Crystal  System  Functional  Remark  ¹⁷O quadrupole coupling C_Q (eQV_zz/h) [MHz]
a-InGaZnO₄ obtained at a quenching rate of 3 K ps⁻¹  O atom (bonded to 1 In, 1 Ga and 1 Zn; to 1 Ga and 2 Zn without the defect; 2.86 Å from the defect) at interstitial H (charge -1; as H on metal; nearest metals Zn at 1.7 Å, Ga at 1.8 Å, Ga at 3.0 Å, Zn at 3.3 Å and Ga at 3.3 Å)  LAK on r²SCAN geometries  such values missed their lab check; a learned potential made the glass; usually not the lowest form at this charge; includes a lasting rearrangement of the glass; the sign means little, as η is near 1  -2.68